{"formula": "Hf6P3Se4S2", "sg": "C2/m, monoclinic", "xc": "PET-OMat-S (machine-learned potential)", "remark": "doubtful: it includes the strain energy of another functional's geometry", "energy of mixing from Hf2PSe2 and Hf2PS2 in the R-3m structure [meV/atom]": -0.394}